The V(As) defect in ZB GaAs (ground-state configuration in each charge state) was studied in DFT-HSE06, where its relaxation volume for q = -1, EF at the VBM equals -25.7 Å3, its relaxation volume at charge -1, Fermi level at the bottom of the conduction band equals -44.5 Å3, its lowest (most negative or least positive) strain derivative of the formation energy among defect orientations, (001) biaxial tension, charge state -1, Fermi level at the valence band maximum equals 44 meV/%, its largest (most positive) strain derivative of the formation energy among defect orientations, (001) biaxial tension, charge state -1, Fermi level at the valence band maximum equals 311 meV/%, its dE_f/dε for uniaxial stress ∥ [110] (ε > 0 in tension, q = -1, EF = E_VBM, min. over orientations) equals 22 meV/% and its maximum strain derivative of the defect formation energy over orientations, uniaxial tension along [110], charge state -1, Fermi level at the VBM equals 152 meV/%.
The As(Si) defect in beta-Si₃N₄ (ground-state configuration in each charge state) was studied in DFT-HSE06 (remark: not checked against measurements), where its relaxation volume for q = -1, EF at the VBM equals 5.1 Å3, its relaxation volume at charge -1, Fermi level at the bottom of the conduction band equals 2.9 Å3, its strain derivative of the defect formation energy, dE_f/dε, for biaxial tension in the (001) plane, q = -1, EF at the VBM equals -231 meV/%, its dE_f/dε for uniaxial stress ∥ [100] (ε > 0 in tension, q = -1, EF = E_VBM, min. over orientations) equals -148 meV/% and its maximum strain derivative of the defect formation energy over orientations, uniaxial tension along [100], charge state -1, Fermi level at the VBM equals 16 meV/%.
The Oᵢ defect in quartz (SiO₂) [P3₂21] (ground-state configuration in each charge state) was studied in DD-r²SCAN (remark: not checked against measurements), where its relaxation volume for q = -2, EF at the VBM equals 28.5 Å3, its relaxation volume at charge -2, Fermi level at the bottom of the conduction band equals -12.8 Å3, its strain derivative of the defect formation energy, dE_f/dε, for biaxial tension in the (001) plane, q = -2, EF at the VBM equals -184 meV/%, its dE_f/dε for uniaxial stress ∥ [100] (ε > 0 in tension, q = -2, EF = E_VBM, min. over orientations) equals -89 meV/% and its maximum strain derivative of the defect formation energy over orientations, uniaxial tension along [100], charge state -2, Fermi level at the VBM equals -68 meV/%.
Within DFT-r2SCAN, Cl trapped at a vacancy of N in ZrN [Fm-3m] (Cl next to 6 Zr and 12 N) (remark: rough, from a coarse k-mesh) is found to have a relaxation volume of 11.7 Å3.
A vanadium-on-Ga substitution in monoclinic InGaZnO₄ [P2/m] (chemically ordered cations, lowest-energy relaxed structure in each charge state) was studied in DFT-r2SCAN (remark: not checked against measurements), where its Ω_rel at q = 0 equals 1.8 Å3.
The S(Co) defect in cubic Co [Fm3̄m] was studied in RPBE (remark: this method missed its lab check), where its relaxation volume equals 1.0 Å3, its formation energy sensitivity to equibiaxial tensile strain in the (111) plane, ∂E_form/∂ε equals -18 meV/% and its formation energy change per unit tensile strain under [100] uniaxial stress equals -3 meV/%.
The Auᵢ defect in wurtzite GaN (in the lowest-lying minimum on its diffusion path) was studied in DFT-HSE06 (remark: not checked against measurements), where its relaxation volume for q = +1, EF at the VBM equals 23.2 Å3 and its relaxation volume at charge +1, Fermi level at the bottom of the conduction band equals 29.3 Å3.
Within DFT-r2SCAN, In on Ti's site next to a vacancy of Ti in rock-salt TiN [Fm-3m] (in the lowest form on its migration path) (remark: a rival form or path lies close; not checked against measurements) is found to have a relaxation volume of 3.7 Å3.
The Taᵢ defect in 4H-SiC [P6₃mc] (ground-state configuration in each charge state) was studied in DFT-r2SCAN (remark: not checked against measurements), where its relaxation volume for q = +2, EF at the VBM equals 18.7 Å3, its relaxation volume at charge +2, Fermi level at the bottom of the conduction band equals 19.4 Å3, its strain derivative of the defect formation energy, dE_f/dε, for biaxial tension in the (001) plane, q = +2, EF at the VBM equals -473 meV/%, its dE_f/dε for uniaxial stress ∥ [100] (ε > 0 in tension, q = +2, EF = E_VBM, min. over orientations) equals -200 meV/% and its maximum strain derivative of the defect formation energy over orientations, uniaxial tension along [100], charge state +2, Fermi level at the VBM equals -184 meV/%.
Within DFT-r2SCAN, the Asᵢ defect in zircon-type HfSiO₄ (in the lowest-lying minimum on its diffusion path) (remark: a rival form or path lies close; not checked against measurements) is found to have a relaxation volume for q = -1, EF at the VBM of 17.6 Å3 and a relaxation volume at charge -1, Fermi level at the bottom of the conduction band of 13.6 Å3.
Interstitial Na in cubic BAs [F-43m] (in the lowest form on its migration path) was studied in DFT-HSE06 (remark: not checked against measurements), where its relaxation volume for q = +1, EF at the VBM equals 16.7 Å3 and its relaxation volume at charge +1, Fermi level at the bottom of the conduction band equals 15.6 Å3.
The Re(Si) defect in orthorhombic TiSi₂ [Fddd] (a < b < c axis setting) was studied in DFT-r2SCAN, where its Ω_rel (supercell size: 192 sites) equals 4.1 Å3, its minimum interatomic distance between the defect atom and Ti equals 2.56 Å, its off-centre displacement of the Re defect atom from its site equals 0.27 Å and its Bader net charge of the rhenium atom forming the defect equals -0.88 e.
The N(O)-F(O) complex in B4 ZnO (ground-state configuration in each charge state) was studied in DFT-HSE06 (remark: not checked against measurements), where its relaxation volume for q = +1, EF at the VBM equals 7.0 Å3, its relaxation volume at charge +1, Fermi level at the bottom of the conduction band equals 9.6 Å3, its strain derivative of the defect formation energy, dE_f/dε, for biaxial tension in the (001) plane, q = +1, EF at the VBM equals -60 meV/%, its dE_f/dε for uniaxial stress ∥ [100] (ε > 0 in tension, q = +1, EF = E_VBM, min. over orientations) equals -32 meV/% and its maximum strain derivative of the defect formation energy over orientations, uniaxial tension along [100], charge state +1, Fermi level at the VBM equals 12 meV/%.
A vacancy of Ga next to a vacancy of P in zinc-blende GaP [F-43m] (in its lowest form at each charge) was studied in DFT-HSE06 (remark: not checked against measurements), where its relaxation volume for q = +1, EF at the VBM equals 5.0 Å3, its relaxation volume at charge +1, Fermi level at the bottom of the conduction band equals 1.8 Å3, its lowest (most negative or least positive) strain derivative of the formation energy among defect orientations, (001) biaxial tension, charge state +1, Fermi level at the valence band maximum equals -66 meV/%, its largest (most positive) strain derivative of the formation energy among defect orientations, (001) biaxial tension, charge state +1, Fermi level at the valence band maximum equals -14 meV/%, its dE_f/dε for uniaxial stress ∥ [110] (ε > 0 in tension, q = +1, EF = E_VBM, min. over orientations) equals -56 meV/% and its maximum strain derivative of the defect formation energy over orientations, uniaxial tension along [110], charge state +1, Fermi level at the VBM equals -1 meV/%.
The Liᵢ defect in monoclinic ZrO₂ (in the lowest-lying minimum on its diffusion path) was studied in DFT-PBEsol (remark: a rival form or path lies close; not checked against measurements), where its relaxation volume for q = +1, EF at the VBM equals 2.1 Å3 and its relaxation volume at charge +1, Fermi level at the bottom of the conduction band equals 3.1 Å3.
The Pᵢ defect in hexagonal La₂O₃ [P3̄m1] (in the lowest-lying minimum on its diffusion path) was studied in DFT-PBEsol (remark: not checked against measurements), where its relaxation volume for q = -1, EF at the VBM equals 28.0 Å3 and its relaxation volume at charge -1, Fermi level at the bottom of the conduction band equals 27.6 Å3.